Simulation summary

According to PBEsol on HSE06 geometries, a nearest-neighbor C_O–Sc_Hf pair in ferroelectric orthorhombic hafnium oxide (charge 0, spin 1/2, on the O site with 3 Hf at a mean 2.10 Å, about C1 symmetry, nucleus: Sc with 6 O at 2.05 to 2.31 Å and 1 C at 2.21 Å, part of the defect, 2.21 Å from the atom with the most spin) (remark: not checked against measurements; this charge is never the stable one; the electron may be partly the host's own) has a scandium-45 quadrupole coupling constant (QCC) of 24.8 MHz.
At the r2SCAN + harmonic transition-state theory level, interstitial F diffusion in zirconium disilicide (Cmcm, #63) (along the fastest direction [100], p(F₂) = 1 bar, assuming a dilute solution and no compound formation) (remark: not checked against measurements; beyond the dilute limit, so only a formal value) shows a log10 permeability in atoms/(m·s) at 100 °C of 21.9, a log10 permeability in atoms/(m·s) at 400 °C of 20.3 and a log10 permeability in atoms/(m·s) at 800 °C of 19.6.
At the HSE06 on r2SCAN geometries level, an O atom (bonded to 4 Zn at 1.91 to 2.22 Å) in amorphous In-Zn oxide (In:Zn = 1:5) (defect-free, quenched sample 3) (remark: such values missed their lab check; a learned potential made the glass) shows a nuclear quadrupole coupling constant C_Q of ¹⁷O of 2.35 MHz.
At the optB88-vdW//rev-vdW-DF2 level, HF adsorbed on Co/Si-terminated CoSi2(110) (remark: the same calculation in rev-vdW-DF2 missed its lab check) shows an adsorption energy ΔE_ads (exothermic negative) of -0.23 eV.
According to PBEsol at r2SCAN's lattice, a nearest-neighbor Mg_In–Hᵢ pair in ZB indium phosphide (charge 0, C3v symmetry, local vibrational mode: the 3rd highest of 8, 2-fold degenerate) (remark: the cell may be too small) has a harmonic vibrational frequency (64-site supercell, single k-point) of 396 cm⁻¹.
At the harmonic transition-state theory on r2SCAN+rVV10//rev-vdW-DF2 level, the elementary step Si₂H₆* → SiH₃SiH₂* + H* on Cl-covered Ru(0001) with 5.9 preadsorbed Cl atoms per nm² (simulation cell of 1.02 nm² in the surface plane) (remark: the same calculation in rev-vdW-DF2 missed its lab check on clean surfaces' barriers; an adsorbate has partly split) shows a log10 of the backward rate constant in site⁻¹ s⁻¹ at 300 °C and unit coverages of 6.8.
At the TASK level, a Ga vacancy near the interface of a HfO₂ layer on a GaN(0001) substrate (depth 6.1 Å in GaN, interface 1 = Ga-polar (0001) GaN meeting HfO₂, 4 N nearest neighbours) (remark: one site in one model; a broken-symmetry spin state; the same calculation in HSE06 missed its lab check) shows an effective correlation energy U for defect charge q = 0 of 0.72 eV.
According to DFT (r2SCAN), the As_Si defect in beta-silicon nitride (P6₃/m, #176) (q = -3, As displaced from the lattice site on relaxation, similar to a vacancy–interstitial complex) has an off-centre shift of arsenic relative to the lattice site of 1.90 Å.